{"compound": "monoclinic ZrSi2", "space_group": "P2_1/m", "method": "PET-OMAD-S (machine-learned potential)", "bulk modulus B [GPa]": 126}